DFT (PBEsol) gives orthorhombic BeCd<sub>2</sub>S<sub>2</sub>Se (space group No. 44) an aggregate shear-wave velocity V<sub>S</sub> of 2.277 km/s and a Debye temperature from elastic constants of 272.5 K.
MACE-MPA-0 (machine-learned potential) predicts that cubic AlMn<sub>2</sub>V (space group No. 221) has an aggregate shear-wave velocity V<sub>S</sub> of 3.937 km/s and a Debye temperature from elastic constants of 563.5 K.